DD-PBE0 on HSE06 geometries run on 4H-SiC, Cl_C-Ga_Si, 4H polytype, charge -1, spin 1/2, on the hexagonal site of C and the hexagonal site of Si, about C1 symmetry, nucleus: Si with 4 C at 1.89 Å and 1 Si at 2.63 Å, 2.63 Å from the atom with the most spin (remark: rough, as it's sensitive to the k-mesh; the isotropic part lacks core polarization) finished: ²⁹Si isotropic hyperfine coupling constant = -21.0 MHz, anisotropic ²⁹Si hyperfine constant b (A∥ = a + 2b) = -1.58 MHz